First-principles data

Task: estimate the r2SCAN+rVV10 result for ZrF<sub>4</sub> on unpassivated, bare Cu(111) (molecular adsorption, coverage 1.14 nm⁻²).
Answer: surface preparation energy (distortion to the adsorption geometry) 0.01 eV, deformation energy of the adsorbate 0.22 eV, adsorbate-surface interaction energy E<sub>int</sub> at the adsorbed geometry -0.84 eV, nonlocal dispersion contribution to the adsorption energy -0.32 eV, zero-point energy change upon adsorption (ΔZPE) 0.00 eV and highest harmonic ν̃ of the adsorbate 666 cm⁻¹

Task: estimate the r2SCAN+rVV10 result for PCl<sub>3</sub> adsorbed on the clean m-ZrO<sub>2</sub>(-111) surface (molecular adsorption, coverage 0.75 nm⁻²) (remark: at best metastable, as a reacted form is lower in r2SCAN+rVV10).
Answer: surface preparation energy (distortion to the adsorption geometry) 1.16 eV, deformation energy of the adsorbate 1.29 eV, adsorbate-surface interaction energy E<sub>int</sub> at the adsorbed geometry -3.50 eV, nonlocal dispersion contribution to the adsorption energy -0.41 eV, zero-point energy change upon adsorption (ΔZPE) 0.02 eV and highest harmonic ν̃ of the adsorbate 643 cm⁻¹

Q: What does r2SCAN+rVV10 give for SiMe3Cl adsorbed on amorphous SiO2 with 4.1 OH per nm² (molecular adsorption, coverage 0.69 nm⁻²) (remark: one small patch, and a learned potential made the glass; the surface is metastable, as it has a lower form)?
A: The surface preparation energy (distortion to the adsorption geometry) is 0.16 eV, the deformation energy of the adsorbate is 0.05 eV, the adsorbate-surface interaction energy E<sub>int</sub> at the adsorbed geometry is -1.04 eV and the nonlocal dispersion contribution to the adsorption energy is -0.41 eV.

Q: What does r2SCAN+rVV10 give for MoCl<sub>5</sub>/InP(110), clean surface (molecular adsorption, coverage 0.68 nm⁻²) (remark: partly dissociated, with a bond stretched by over 18%)?
A: The surface preparation energy (distortion to the adsorption geometry) is 1.67 eV, the deformation energy of the adsorbate is 2.29 eV, the adsorbate-surface interaction energy E<sub>int</sub> at the adsorbed geometry is -6.39 eV, the nonlocal dispersion contribution to the adsorption energy is -0.53 eV, the zero-point energy change upon adsorption (ΔZPE) is 0.00 eV and the highest harmonic ν̃ of the adsorbate is 387 cm⁻¹.

Task: estimate the r2SCAN+rVV10 result for iPrOH adsorbed on bare Ta(110) (coverage 0.81 per nm², intact) (remark: at best metastable, as a reacted form is lower in r2SCAN+rVV10).
Answer: surface preparation energy (distortion to the adsorption geometry) 0.11 eV, deformation energy of the adsorbate 0.11 eV, adsorbate-surface interaction energy E<sub>int</sub> at the adsorbed geometry -1.57 eV and nonlocal dispersion contribution to the adsorption energy -0.37 eV

Task: estimate the r2SCAN+rVV10 result for 3-hexyne adsorbed on bare Co(0001) (coverage 0.68 per nm², intact).
Answer: surface preparation energy (distortion to the adsorption geometry) 0.13 eV, deformation energy of the adsorbate 3.17 eV, adsorbate-surface interaction energy E<sub>int</sub> at the adsorbed geometry -6.47 eV and nonlocal dispersion contribution to the adsorption energy -0.64 eV

Q: What does r2SCAN+rVV10 give for ZnEt2 adsorbed on β-Si3N4(0001) with 6.0 OH and 6.0 NH per nm² (molecular adsorption, coverage 0.67 nm⁻²) (remark: the surface is metastable, as it has a lower form)?
A: The surface preparation energy (distortion to the adsorption geometry) is 0.12 eV, the deformation energy of the adsorbate is 0.06 eV, the adsorbate-surface interaction energy E<sub>int</sub> at the adsorbed geometry is -0.81 eV and the nonlocal dispersion contribution to the adsorption energy is -0.38 eV.

Task: estimate the r2SCAN+rVV10 result for XeF2 adsorbed on hydroxylated bixbyite Y2O3(111), with 3.1 bridging OH per nm² (coverage 0.52 per nm², intact) (remark: at best metastable, as a reacted form is lower in r2SCAN+rVV10).
Answer: surface preparation energy (distortion to the adsorption geometry) 0.09 eV, deformation energy of the adsorbate 0.06 eV, adsorbate-surface interaction energy E<sub>int</sub> at the adsorbed geometry -0.85 eV, nonlocal dispersion contribution to the adsorption energy -0.26 eV, zero-point energy change upon adsorption (ΔZPE) 0.01 eV and highest harmonic ν̃ of the adsorbate 517 cm⁻¹